Simulation summary

ThCO [C2/m] by HSE06 → theoretical band gap Eg 0.00 eV